Calculated properties

## amorphous InGaZnO4, O atom (bonded to 2 In and 1 Ga; 3.34 Å from the defect) at an O vacancy holding one H (charge -1; as H on metal; the missing O was bonded to 3 In and 1 Ga; nearest metals Ga at 1.5 Å, Zn at 1.9 Å, Ga at 2.2 Å, Zn at 3.2 Å and Ga at 3.3 Å)
r²SCAN results
remark: such values missed their lab check; a learned potential made the glass; metals trap two of the electrons, and in HSE06 such forms are almost never as stable as charge +1
quadrupole coupling C_Q of ¹⁷O: 5.37 MHz
field-gradient asymmetry η: 0.52

## amorphous InGaZnO_x (In/Ga/Zn molar ratio 4/1/1), O atom (bonded to 2 In, 1 Ga and 1 Zn at 2.00 to 2.28 Å), pristine structure from quench run 4
r2SCAN with semicore states results
remark: such values missed their lab check; a learned potential made the glass; the sign means little, as η is near 1
quadrupole coupling C_Q of ¹⁷O: -4.22 MHz

## amorphous InGaZnO_x (In/Ga/Zn molar ratio 1/1/2), O atom (bonded to 1 In, 1 Ga and 2 Zn; 3.51 Å from the defect) at interstitial H (charge -1; as a hydroxyl; nearest metals Zn at 2.4 Å, Zn at 2.5 Å, Zn at 2.6 Å, In at 2.8 Å and Zn at 3.1 Å)
LAK on r2SCAN geometries results
remark: such values missed their lab check; a learned potential made the glass; it may ionize in a larger cell; metals trap two of the electrons, and in HSE06 such forms are almost never as stable as charge +1
quadrupole coupling C_Q of ¹⁷O: 2.63 MHz

## amorphous In-Ga-Zn oxide (In:Ga:Zn = 3:1:2), O atom (bonded to 3 In and 1 Zn; 2.43 Å from the defect) at interstitial H (charge -1; as H on metal; nearest metals In at 1.8 Å, In at 2.0 Å, In at 2.8 Å, In at 3.0 Å and In at 3.4 Å)
r²SCAN results
remark: such values missed their lab check; a learned potential made the glass; usually not the lowest form at this charge; includes a lasting rearrangement of the glass
quadrupole coupling C_Q of ¹⁷O: -1.31 MHz
field-gradient asymmetry η: 0.06

## a-In-Ga-O (cation ratio In:Ga = 1:1), O atom (bonded to 4 In; 3.09 Å from the defect) at an O vacancy holding one H (charge -1; as H on metal; the missing O was bonded to 3 In and 1 Ga; nearest metals In at 2.0 Å, Ga at 2.1 Å, In at 2.2 Å, In at 2.4 Å and Ga at 3.2 Å)
HSE06 on r2SCAN geometries results
remark: such values missed their lab check; a learned potential made the glass; it may ionize in a larger cell; metals trap two of the electrons, and in HSE06 such forms are almost never as stable as charge +1
quadrupole coupling C_Q of ¹⁷O: 4.61 MHz

## a-In-Zn-O (cation ratio In:Zn = 2:1), O atom (bonded to 3 In; 3.85 Å from the defect) at an O vacancy (charge 0; the missing O was bonded to 3 In; nearest metals In at 1.4 Å, In at 2.1 Å, In at 2.4 Å, In at 3.3 Å and In at 3.3 Å)
LAK on r2SCAN geometries results
remark: such values missed their lab check; a learned potential made the glass
quadrupole coupling C_Q of ¹⁷O: 4.81 MHz

## a-In-Zn-O (cation ratio In:Zn = 1:2), O atom (bonded to 1 In and 3 Zn at 1.99 to 2.20 Å), pristine structure from quench run 2
LAK on r2SCAN geometries results
remark: such values missed their lab check; a learned potential made the glass
quadrupole coupling C_Q of ¹⁷O: -3.14 MHz

## amorphous InGaZnO_x (In/Ga/Zn molar ratio 1/3/2), O atom (bonded to 1 In and 2 Ga; 2.97 Å from the defect) at an O vacancy holding two H (charge +2; as one H on metal and a hydroxyl; the missing O was bonded to 2 In, 1 Ga and 1 Zn; nearest metals Ga at 1.7 Å, In at 2.2 Å, Zn at 2.6 Å, In at 2.7 Å and Ga at 3.7 Å)
LAK on r2SCAN geometries results
remark: such values missed their lab check; a learned potential made the glass
quadrupole coupling C_Q of ¹⁷O: 3.77 MHz

## amorphous InGaZnO_x (In/Ga/Zn molar ratio 2/2/1), O atom (bonded to 3 Zn; 3.11 Å from the defect) at interstitial H (charge -1; as H on metal; nearest metals Zn at 1.7 Å, Ga at 1.7 Å, Ga at 3.1 Å, Ga at 3.4 Å and Zn at 3.5 Å)
LAK on r2SCAN geometries results
remark: such values missed their lab check; a learned potential made the glass; usually not the lowest form at this charge
quadrupole coupling C_Q of ¹⁷O: 4.14 MHz

## amorphous InGaZnO_x (In/Ga/Zn molar ratio 3/1/1), O atom (bonded to 4 In; 2.78 Å from the defect) at interstitial H (charge -1; as H on metal; nearest metals Ga at 1.7 Å, In at 1.8 Å, Zn at 2.7 Å, In at 3.2 Å and In at 3.3 Å)
HSE06 on r2SCAN geometries results
remark: such values missed their lab check; a learned potential made the glass; usually not the lowest form at this charge
quadrupole coupling C_Q of ¹⁷O: -3.50 MHz

## amorphous InGaZnO_x (In/Ga/Zn molar ratio 2/3/1), O atom (bonded to 2 In, 1 Ga and 1 Zn; 3.82 Å from the defect) at an O vacancy holding one H (charge +1; as H on metal; the missing O was bonded to 2 In, 1 Ga and 1 Zn; nearest metals Ga at 1.8 Å, In at 2.1 Å, Zn at 2.5 Å, In at 2.5 Å and In at 3.6 Å)
LAK on r2SCAN geometries results
remark: such values missed their lab check; a learned potential made the glass
quadrupole coupling C_Q of ¹⁷O: 2.92 MHz

## amorphous In-Zn oxide (In:Zn = 1:1), O atom (bonded to 3 In and 1 Zn; 2.66 Å from the defect) at interstitial H (charge -1; as a hydroxyl; nearest metals Zn at 2.2 Å, Zn at 2.4 Å, In at 2.6 Å, In at 2.6 Å and In at 2.7 Å)
LAK on r2SCAN geometries results
remark: such values missed their lab check; a learned potential made the glass; metals trap two of the electrons, and in HSE06 such forms are almost never as stable as charge +1; includes a lasting rearrangement of the glass
quadrupole coupling C_Q of ¹⁷O: -1.59 MHz

## a-In-Ga-O (cation ratio In:Ga = 3:1), O atom (bonded to 3 In; 3.48 Å from the defect) at an O vacancy holding one H (charge +1; as H on metal; the missing O was bonded to 2 In and 1 Ga; nearest metals Ga at 1.8 Å, In at 2.6 Å, In at 2.6 Å, Ga at 2.9 Å and In at 3.6 Å)
r²SCAN results
remark: such values missed their lab check; a learned potential made the glass
quadrupole coupling C_Q of ¹⁷O: 5.47 MHz
field-gradient asymmetry η: 0.54

## amorphous InGaZnO_x (In/Ga/Zn molar ratio 2/1/1), O atom (bonded to 2 In, 1 Ga and 1 Zn at 1.92 to 2.27 Å), pristine structure from quench run 1
HSE06 on r2SCAN geometries results
remark: such values missed their lab check; a learned potential made the glass
quadrupole coupling C_Q of ¹⁷O: -2.88 MHz

## a-Ga-Zn-O (cation ratio Ga:Zn = 1:1), O atom (bonded to 1 Ga and 2 Zn at 1.80 to 1.95 Å), pristine structure from quench run 2
r²SCAN results
remark: such values missed their lab check; a learned potential made the glass
quadrupole coupling C_Q of ¹⁷O: 4.29 MHz
field-gradient asymmetry η: 0.48

## amorphous InGaZnO_x (In/Ga/Zn molar ratio 1/2/1), O atom (bonded to 2 Ga and 1 Zn; 4.00 Å from the defect) at an O vacancy (charge 0; the missing O was bonded to 3 Ga; nearest metals Ga at 1.6 Å, Ga at 1.8 Å, Ga at 2.4 Å, Zn at 2.7 Å and Ga at 3.5 Å)
HSE06 on r2SCAN geometries results
remark: such values missed their lab check; a learned potential made the glass
quadrupole coupling C_Q of ¹⁷O: 4.89 MHz